Simulation summary

We ran LDA on a neutral native Mg interstitial (Mgᵢ) in ScMg₇ in Fm3̄m, cubic (cell size N_atoms = 64) and found that its DOS within ~0.4 eV of EF is 0.721 states/eV per atom. When Zr₄AsN₂S in P6̄m2, hexagonal is calculated with HISS, the DOS within ~0.4 eV of EF is 0.306 states/eV per atom. We ran TASK on ordered Mg₀.₅Cd₀.₅IrRhAl in P4̄m2, tetragonal (remark: doubtful) and found that its DOS within ~0.4 eV of EF is 0.305 states/eV per atom. We ran SOGGA11 on a neutral Ni vacancy (next to 2 Fe, 2 Mn and 8 Ni) in Mn2FePt2Ni7 in Cmmm (24-atom cell) and found that its DOS within ~0.4 eV of EF is 1.091 states/eV per atom, its spin polarization near EF is -0.72 %, its cell spin magnetic moment is 27.99 Bohr magnetons and its highest spin magnetic moment among all atomic sites is 3.391 Bohr magnetons. When SrCaPd2Ag2 in Imm2 is calculated with PBEsol, the DOS within ~0.4 eV of EF is 0.333 states/eV per atom, the arithmetic mean of the Voigt and Reuss shear moduli is 33.30 GPa, the Hill Young's modulus EH is 87.97 GPa, the energy of mixing ΔE_mix (reference states: CaPdAg and SrPdAg, both in space group Imma) is 3.628 meV atom⁻¹, the isotropic Poisson ratio (VRH) is 0.321 and the isotropic aggregate VP is 4.078 km/s. When Cu₄Mg₈Ca in C2/m, monoclinic is calculated with TM, the DOS within ~0.4 eV of EF is 0.442 states/eV per atom. When CuAg₄ in P4/mmm, tetragonal is calculated with BEEF-vdW, the DOS within ~0.4 eV of EF is 0.285 states/eV per atom. We ran PBEsol+D3(BJ) on a Si atom occupying a Ge lattice site (Si_{Ge}) (12-fold site) in LaGe₃ in R3̄m, rhombohedral (with 11.1% silicon) and found that its DOS within ~0.4 eV of EF is 0.403 states/eV per atom. When a Ti atom occupying a Hf lattice site (Ti_{Hf}) (next to 1 Hf, 12 Mn and 3 Nb) in Mn₈NbHf₃ in P3m1, trigonal (1-in-9 replacement) is calculated with r2SCAN (remark: doubtful), the DOS within ~0.4 eV of EF is 0.804 states/eV per atom, the spin polarization near EF is -0.16 %, the cell spin magnetic moment is 24.68 Bohr magnetons and the highest spin magnetic moment among all atomic sites is 3.128 Bohr magnetons. We ran HISS+SOC on GeSi₁₂C₃ in Cm, monoclinic and found that its DOS within ~0.4 eV of EF is 0.063 states/eV per atom. We ran vdW-DF2 on a Ni atom occupying an Ag lattice site (Ni_{Ag}) in L12 InAg₃ (1-in-24 replacement) (remark: doubtful) and found that its DOS within ~0.4 eV of EF is 0.413 states/eV per atom. When Sn₆CGe₅ in P1, triclinic is calculated with HISS, the DOS within ~0.4 eV of EF is 0.114 states/eV per atom.